[r²SCAN+rVV10] Pb2Se6Sn3 (C2/m): d_NN(Sn–Se) = 2.75 Å, d_NN(Pb–Se) = 2.91 Å